MoNi₁₂Ga₃ (space group P4/mmm, no. 123)
functional: r²SCAN
electrons per atom (filled shells, Ga 4p): 2.5
band centre from the Fermi level (filled shells, Ga 4p): -4.37 eV

BaGa₂Po₄ (space group I422, no. 97)
functional: r2SCAN+rVV10
electrons per atom (filled shells, Po 6p): 4.5
band centre from the valence band top (filled shells, Po 6p): -2.00 eV

Cm₂Cu₂I (space group P-6m2, no. 187)
functional: r2SCAN+rVV10
electrons per atom (filled shells, Cm 6d): 2.3
band centre from the Fermi level (filled shells, Cm 6d): -2.58 eV
electrons per atom (filled shells, Cm 5f): 7.1
band centre from the Fermi level (filled shells, Cm 5f): -3.94 eV
electrons per atom (filled shells, Cu 3d): 9.6
band centre from the Fermi level (filled shells, Cu 3d): -3.46 eV

Ti₂NiPt (space group Pmmn, no. 59)
functional: r²SCAN
electrons per atom (filled shells, Ti 3d): 2.9
band centre from the Fermi level (filled shells, Ti 3d): -2.20 eV
electrons per atom (filled shells, Ni 3d): 8.8
band centre from the Fermi level (filled shells, Ni 3d): -2.35 eV
electrons per atom (filled shells, Pt 5d): 8.9
band centre from the Fermi level (filled shells, Pt 5d): -4.56 eV

CaAu₁₀Sn (space group Pmmm, no. 47)
functional: r²SCAN
electrons per atom (filled shells, Au 5d): 9.8
band centre from the Fermi level (filled shells, Au 5d): -4.44 eV
electrons per atom (filled shells, Sn 5s): 1.9
band centre from the Fermi level (filled shells, Sn 5s): -6.61 eV
electrons per atom (filled shells, Sn 5p): 2.4
band centre from the Fermi level (filled shells, Sn 5p): -2.97 eV

Sr₃AcMn₂O₈ (space group Amm2, no. 38)
functional: r2SCAN+U
electrons per atom (filled shells, O 2p): 5.1
band centre from the Fermi level (filled shells, O 2p): -3.44 eV

La₂AlVO₆ (space group P2₁/c, no. 14)
functional: r2SCAN+U
electrons per atom (filled shells, La 5d): 1.1
band centre from the valence band top (filled shells, La 5d): -4.43 eV
electrons per atom (filled shells, La 4f): 0.2
band centre from the valence band top (filled shells, La 4f): -3.47 eV
electrons per atom (filled shells, Al 3p): 0.6
band centre from the valence band top (filled shells, Al 3p): -5.59 eV

C₁₀H₁₀AgBF₄N₄S (space group P2₁2₁2, no. 18)
functional: r2SCAN+rVV10
electrons per atom (filled shells, Ag 4d): 9.9
band centre from the valence band top (filled shells, Ag 4d): -1.48 eV
electrons per atom (filled shells, B 2p): 0.8
band centre from the valence band top (filled shells, B 2p): -6.48 eV
electrons per atom (filled shells, C 2p): 2.6
band centre from the valence band top (filled shells, C 2p): -5.54 eV

BaLa₅In₃ (space group P-62m, no. 189)
functional: r²SCAN
electrons per atom (filled shells, Ba 5p): 5.8
band centre from the Fermi level (filled shells, Ba 5p): -14.21 eV
electrons per atom (filled shells, La 5d): 2.2
band centre from the Fermi level (filled shells, La 5d): -1.21 eV
electrons per atom (filled shells, La 4f): 0.1
band centre from the Fermi level (filled shells, La 4f): -0.75 eV

Na₄Ga₃Ge₃O₁₂(BH₄) (space group P-43n, no. 218)
functional: r²SCAN
electrons per atom (filled shells, O 2p): 5.1
band centre from the valence band top (filled shells, O 2p): -1.52 eV

Y3Pt4Zn2 (space group C2/m)
functional: r²SCAN
electrons per atom (filled shells, Y 4d): 2.0
band centre from the Fermi level (filled shells, Y 4d): -3.00 eV
electrons per atom (filled shells, Pt 5d): 9.2
band centre from the Fermi level (filled shells, Pt 5d): -3.37 eV
electrons per atom (filled shells, Zn 3d): 10
band centre from the Fermi level (filled shells, Zn 3d): -7.35 eV

double perovskite Sr₂ScReO₆
functional: r²SCAN
electrons per atom (filled shells, Sc 3d): 1.3
band centre from the valence band top (filled shells, Sc 3d): -4.93 eV
electrons per atom (filled shells, Re 5d): 4.3
band centre from the valence band top (filled shells, Re 5d): -5.10 eV
electrons per atom (filled shells, O 2p): 5.1
band centre from the valence band top (filled shells, O 2p): -4.54 eV

Ba₂LaB₁₈ (space group P4/mmm, no. 123)
functional: r²SCAN
electrons per atom (filled shells, B 2p): 2.5
band centre from the Fermi level (filled shells, B 2p): -5.04 eV

K₂NiIO₆ (space group C2/m, no. 12)
functional: r²SCAN
electrons per atom (filled shells, O 2p): 4.9
band centre from the valence band top (filled shells, O 2p): -2.83 eV

C₁₃H₁₅NO₆ (space group P2₁, no. 4)
functional: r2SCAN+rVV10
electrons per atom (filled shells, C 2p): 2.7
band centre from the valence band top (filled shells, C 2p): -4.74 eV
electrons per atom (filled shells, H 1s): 0.6
band centre from the valence band top (filled shells, H 1s): -5.33 eV
electrons per atom (filled shells, O 2p): 4.5
band centre from the valence band top (filled shells, O 2p): -3.93 eV

Ca₂Pd₄Ge₃Bi (space group P-4m2, no. 115)
functional: r²SCAN
electrons per atom (filled shells, Pd 4d): 9.3
band centre from the Fermi level (filled shells, Pd 4d): -3.49 eV
electrons per atom (filled shells, Ge 4s): 1.6
band centre from the Fermi level (filled shells, Ge 4s): -8.75 eV
electrons per atom (filled shells, Ge 4p): 3.1
band centre from the Fermi level (filled shells, Ge 4p): -3.19 eV